## YTaGa (P4/nmm)
r2SCAN+rVV10 results
calculated energy band gap: 0.00 eV

## Au2PbGa2 (P63/mmc)
PBEsol+SOC results
calculated energy band gap: 0.00 eV